DFT results

With harmonic transition-state theory on r2SCAN+rVV10//rev-vdW-DF2, we obtain for the reaction Co(iPr-dad)* → Co(CH3CH(CH3)NCHCHNC(CH3)CH3)* + H* on Al/Co-terminated CoAl(110) (iPr-dad: 1,4-diisopropyl-1,4-diazabutadiene) (remark: the same calculation in rev-vdW-DF2 missed its lab check on barriers; the energy of spin polarization is rev-vdW-DF2's; the slab's lower magnetic state isn't used) a log10 of the forward rate constant in s⁻¹ at 200 °C of 12.7, a log10 of the forward rate constant in s⁻¹ at 300 °C of 12.8, a log10 of the forward rate constant in s⁻¹ at 400 °C of 12.8 and a log10 of the reverse rate coefficient in s⁻¹ per surface site at 300 °C, for unit coverages of the reacting species of 7.8. Calculations on substitutional arsenic on the hafnium site in monoclinic HfO2 (space group P21/c, No. 14) (charge -1, no free-carrier scattering, 1e20 defects/cm³, averaged over directions) with HSE06 (partly with r2SCAN force constants) + T-matrix and Boltzmann transport (remark: the same calculation in r2SCAN missed its lab check on dopants that give free carriers; the defect's scattering is probably a little low; the host's anharmonic force constants fit less well than usual) yield a reduction in lattice thermal conductivity at 300 K of 11 % and an increase in thermal resistivity at 300 K of 9.0 m K/kW. With LAK on r2SCAN geometries, we obtain for an O atom (neighbours Ga at 1.88 Å (which has 4 O), In at 2.10 Å (6 O), Zn at 2.22 Å (5 O), In at 2.36 Å (5 O); 2.82 Å from the defect) at an O vacancy (charge +2; the missing O was bonded to 1 In, 1 Ga and 2 Zn; nearest metals In at 2.3 Å, Zn at 2.4 Å, Zn at 2.5 Å, Ga at 2.8 Å and Zn at 3.4 Å) in amorphous InGaZnO4 of low density (5.24 g/cm³) (remark: such values missed their lab check; a learned potential made the glass) a nuclear quadrupole coupling constant C_Q of ¹⁷O of 2.58 MHz and an asymmetry parameter of the nuclear quadrupole interaction of 0.58. With r2SCAN, we obtain for an O atom (bonded to 2 Ga and 1 Zn; 3.31 Å from the defect) at an O vacancy holding two H (charge 0; as two H on metals; the missing O was bonded to 3 Ga; nearest metals Ga at 1.9 Å, Ga at 2.0 Å, Ga at 2.4 Å, Ga at 3.3 Å and Ga at 3.4 Å) in amorphous ternary oxide containing gallium and zinc in a mole ratio of 2 to 1 (remark: such values missed their lab check; a learned potential made the glass; the sign means little, as η is near 1) a nuclear quadrupole coupling constant C_Q of ¹⁷O of 3.91 MHz and an asymmetry parameter of the nuclear quadrupole interaction of 0.95.